Simulation summary

We ran HSE06 on a hafnium self-interstitial (Hfᵢ) in monoclinic hafnium oxide (spin state with total moment 1 μB for defect charge +3 and 0 μB for defect charge +2) and found that its mass-weighted displacement ΔQ between the charge states (+3/+2) is 2.95 amu^½ Å and its largest displacement of an atom between the charge states (+3/+2) is 0.15 Å.

We ran HSE06 on scandium on a lattice site (ScSi) in diamond cubic silicon (Fd3̄m, cubic) (total magnetic moment 0 μB for q = +1 and 1 μB for q = 0, metastable configuration at q = 0) (remark: it has rearranged away from the named sites) and found that its mass-weighted displacement ΔQ between the charge states (+1/0) is 1.03 amu^½ Å and its largest displacement of an atom between the charge states (+1/0) is 0.07 Å.

We ran HSE06 on a nitrogen vacancy (VN) in beta-silicon nitride (P6₃/m, hexagonal) (N sublattice position coordinated by 3 Si atoms, mean separation 1.73 Å, total spin magnetization 1 μB (charge state +2), 0 μB (charge state +1)) (remark: one charge is never the lowest (negative U)) and found that its mass-weighted displacement ΔQ between the charge states (+2/+1) is 2.93 amu^½ Å and its largest displacement of an atom between the charge states (+2/+1) is 0.30 Å.

When N on C's site next to interstitial H in 4H-SiC (P63mc) (on the quasi-cubic site of C, net spin 0 μB at charge +2 and 1 μB at charge +1) is calculated with DD-r²SCAN (remark: it has rearranged away from the named sites; one charge is never the lowest (negative U); the pair isn't bound at some charges), the mass-weighted displacement ΔQ between the charge states (+2/+1) is 1.74 amu^½ Å and the largest displacement of an atom between the charge states (+2/+1) is 1.23 Å.